When FeSc2Si2 (space group C2/m, no. 12) is calculated with r²SCAN, the volume is 16 Å3/atom.
We ran r²SCAN on Mg2Pt2Ga (space group C2/c) and found that its size of the Ga NMR quadrupolar coupling CQ is 43.6 MHz and its highest NQR transition frequency for Ga is 22.1 MHz.
When MnNi5Pt6 (space group Cmmm) is calculated with r²SCAN, the mean Mn Bader volume is 9.5 Å³, the mean Ni Bader volume is 10.1 Å³ and the mean Pt Bader volume is 16.8 Å³.
When CoCuO3 (space group R-3, no. 148) is calculated with r2SCAN+U, the B/G is 1.87, the longitudinal wave velocity is 7.86 km/s, the transverse acoustic velocity is 4.39 km/s, the average acoustic velocity is 4.89 km/s, the Debye temp. is 700 K and the κL,min is 2.1 W/m·K.
We ran r²SCAN on Pt6NiNb (space group Fmmm, no. 69) and found that its distance between nearest platinum atoms is 2.70 Å, its minimum niobium–platinum bond distance d_min is 2.75 Å and its minimum nickel–platinum bond distance d_min is 2.75 Å.
When tetragonal perovskite cesium strontium chloride is calculated with r2SCAN+rVV10, the electron mass m* in the basal (ab) plane is 0.41 m₀ and the electron effective mass along c is 0.45 m₀.
When RhFe5Hf6 (space group Immm, no. 71) is calculated with r²SCAN, the number of 5d electrons per hafnium atom in filled states is 3.1, the band center ε_5d − EF of occupied Hf states is -2.45 eV, the number of 3d electrons per iron atom in filled states is 6.9, the band center ε_3d − EF of occupied Fe states is -1.61 eV, the number of 4d electrons per rhodium atom in filled states is 8.2 and the band center ε_4d − EF of occupied Rh states is -3.47 eV.
When LaNpO6H2 (space group P-1, no. 2) is calculated with r²SCAN, the number of 5d electrons per lanthanum atom in filled states is 1.0, the mean energy of the filled lanthanum 5d states measured from the valence band edge is -2.71 eV, the number of 4f electrons per lanthanum atom in filled states is 0.2, the mean energy of the filled lanthanum 4f states measured from the valence band edge is -1.64 eV, the number of 6d electrons per neptunium atom in filled states is 1.7 and the mean energy of the filled neptunium 6d states measured from the valence band edge is -3.25 eV.
We ran r²SCAN on ordered Ga0.75Al0.25 (space group Imm2, no. 44) and found that its principal component of the electric field gradient at the aluminum site is -0.86 ×10²¹ V/m², its ηQ(Al) is 0.33, its size of the Al NMR quadrupolar coupling CQ is 3.05 MHz and its highest NQR transition frequency for Al is 0.897 MHz.
When W2CrRbO8 (space group P-3m1, no. 164) is calculated with r2SCAN+U shifted to the HSE06 gap, the long-wavelength limit of the optical refractive index n∞ is 1.81, the electronic contribution to the dielectric constant is 3.28, the 589 nm refractive index is 1.85, the Δn (long-wavelength limit) is 0.011, the birefringence value (Δn) at λ = 589 nm is 0.008 and the constringence is 34.
When ordered Cs0.5K0.5BiO2 (space group C2, no. 5) is calculated with r²SCAN, the electron DOS effective mass is 1.4 m₀, the effective DOS Nc (T = 300 K) is 3.9e+19 cm^-3, the E_CB2 − E_CB1 is 1.00 eV, the hole eff. mass is 2.2 m₀, the DOS effective mass m*_DOS (holes) is 2.9 m₀ and the effective density of states at the valence band edge at 300 K is 1.2e+20 cm^-3.
When SnZnAu4 (space group P2/m, no. 10) is calculated with r²SCAN, the total DOS at the Fermi energy calculated with SOC is 0.29 per eV per atom.
We ran r2SCAN+rVV10 on Ca3Y4Te8 (space group C2/m) and found that its density of states at the Fermi energy is 0.28 per eV per atom.
We ran r2SCAN+rVV10 on SnInAgSe3 (space group Cmcm, no. 63) and found that its principal component of the electric field gradient at the silver site is -14.8 ×10²¹ V/m², its ηQ(Ag) is 0.08, its principal component of the electric field gradient at the indium site is 11.4 ×10²¹ V/m², its ηQ(In) is 0.11, its size of the In NMR quadrupolar coupling CQ is 213 MHz and its highest NQR transition frequency for In is 35.5 MHz.
We ran r²SCAN on SnGaZn2 (space group I-42d, no. 122) and found that its minimum zinc–gallium bond distance d_min is 2.50 Å and its minimum zinc–tin bond distance d_min is 2.71 Å.
When FeSn2B2O6 (space group C2/m, no. 12) is calculated with r2SCAN+U+rVV10, the mean-field transition temperature TMF is 16 K and the ΘCW is -20 K.